optB88-vdW//rev-vdW-DF2 run on formation of Mo(C6H6)* and C6H6* from Mo(C6H6)2* on molybdenum (110) precovered with NH at an areal density of 9.1 × 10¹⁴ cm⁻², in-plane cell area 1.75 nm² (remark: the same calculation in rev-vdW-DF2 missed its lab check on clean surfaces' barriers; the layer has a lower arrangement that the search missed; the barrier may be too high, as the path starts above the reactants' lowest state; the saddle has no imaginary mode on a rigid slab; the clean surface's value is doubtful; DFT didn't follow the whole path; it binds differently on the clean surface) finished: ΔΔE_TS (covered − clean, each vs. gas phase) = 1.76 eV
rev-vdW-DF2 run on the reaction HCOOH* → CHOH* + O* on Ru(10-15) precovered with 2.4 Me-amd per nm², 1.69 nm² cell, Me-amd: N,N'-dimethylacetamidinate (remark: this method missed its lab check on clean surfaces' barriers; the clean surface was searched harder than the layer; the clean surface's cell may differ in width) finished: ΔΔE_TS (covered − clean, each vs. gas phase) = 0.37 eV